1. BaSnTe3 (space group C2/m): r²SCAN+rVV10 shifted to the HSE06 gap refractive index at 589 nm nearly normal to the bc plane 3.08, refractive index at 9° from [001] at a wavelength of 589 nm 3.30, n_b(589 nm) 3.33
2. TlMnNpS4 (space group P21/m): DFT-r2SCAN formation energy from the elements -1.2 eV/atom
3. La2AlGe2 (space group C2/m): DFT-r2SCAN (remark: metallic, and in good metals electrons carry most of the heat) bulk-to-shear modulus ratio 1.55, compressional wave velocity 4.58 km/s, sound velocity v_T (shear mode) 2.70 km/s, Debye-averaged speed of sound 2.99 km/s, Debye temperature T_D 303 K, minimum phonon thermal conductivity 0.64 W/m-K
4. La4SiAsS2 (space group P2/m): r²SCAN+rVV10 wavelength of the reflectance dip 600 nm, reflectance at the dip 27 %
5. Sr6IrN (space group C2/m): r²SCAN+rVV10 5d-projected electron count per Ir site in the occupied bands 9.0, centre of gravity of the occupied Ir 5d states with respect to the Fermi energy -1.68 eV, 2p-projected electron count per N site in the occupied bands 4.9, centre of gravity of the occupied N 2p states with respect to the Fermi energy -1.98 eV
6. LiV4OF11 (space group P1): r²SCAN+U size of the O NMR quadrupolar coupling C_Q 0.893 MHz, highest O NQR frequency 0.254 MHz
7. CuAlP2Se6 (space group R3): r²SCAN+rVV10 hole effective mass in the ab plane 0.76 m₀, hole effective mass along c 25 m₀
8. Pd2Cu9Au (space group P4/mmm): DFT-r2SCAN DOS(E_F) 0.28 per eV per atom